Compound & System & Method & Remark & Energy change on ligand uptake [eV] \\
\hline
amorphous-state HfOF$_2$ & reaction Hf(HCOO)2* + F* + HCOOH(g) → Hf(HCOO)3* + HF(g) at a top Hf atom (originally bonded to 6 F), cell area 1.39 nm² & ωB97M-V//r²SCAN+rVV10 & not checked against measurements; a state may be metastable; one site of one small amorphous model & -0.09 \\
SnF4(001) & reaction Sn(OCH3)* + F* + CH3OH(g) → Sn(OCH3)2* + HF(g) at a top Sn atom (originally bonded to 6 F), 1.65 nm² cell & ωB97M-V//r²SCAN+rVV10 & not checked against measurements & 0.12 \\
alpha-AlF$_3$ (01-12), 6-fold coordinated site & reaction Al* + THF(g) → Al(THF)* at a top Al atom (originally bonded to 6 F), cell area 1.92 nm² & HSE06-D3(BJ)//r²SCAN+rVV10 & not checked against measurements; a state may be metastable & -1.65 \\
(10-14) facet of CoCl$_2$ & reaction Co* + Cl* + Hdmae(g) → Co(dmae)* + HCl(g) (dmae = 2-dimethylaminoethoxide) at a top Co atom (originally bonded to 5 Cl), cell area 1.49 nm² & RPBE//r²SCAN+rVV10 & not checked against measurements & 0.41 \\
(01-12) facet of InF$_3$ & reaction In* + F* + CF3COOH(g) → In(CF3COO)* + HF(g) at a top In atom (originally bonded to 6 F), cell area 1.17 nm² & r²SCAN+rVV10 & not checked against measurements & -0.68 \\
ScF3(100) at its fivefold site & reaction Sc(NH2)* + F* + NH3(g) → Sc(NH2)2* + HF(g) at a top Sc atom (originally bonded to 5 F), 1.62 nm² cell & rev-vdW-DF2//r²SCAN+rVV10 & not checked against measurements; includes a rearrangement of the surface & 1.22 \\
a-SiO$_2$ carrying 1.4 free OH nm⁻² & reaction Si(hfac)3* + Hhfac(g) → Si(hfac)4* + H* (on O) at a top Si atom (originally bonded to 4 O), cell area 1.45 nm² & RPBE//r²SCAN+rVV10 & not checked against measurements; a state is an ion pair, not a neutral adsorbed molecule; a state may be metastable; another Si also takes a fifth neighbour, which the equation doesn't show; crowded by its periodic images; one patch of a glass that a learned potential made; the site is in a strained three-membered ring; the surface is metastable, as it has a lower form & 1.41 \\
β-ZrF$_4$(100) with one added ZrF$_4$ unit & reaction Zr* + F* + HCOOH(g) → Zr(HCOO)* + HF(g) at the added Zr atom (originally bonded to 6 F), cell area 1.54 nm² & rev-vdW-DF2//r²SCAN+rVV10 & not checked against measurements & -0.25 \\
fluorinated α-Al2O3(0001), with 10.2 F per nm² & reaction Al* + F* + SiH4(g) → AlH* + SiH3F(g) at a top Al atom (originally bonded to 3 F and 3 O), in a rebuilt form of the surface, 1.37 nm² cell & RPBE//r²SCAN+rVV10 & not checked against measurements; a state may be metastable; the surface has many rebuilt forms, and lower ones may exist & 0.49 \\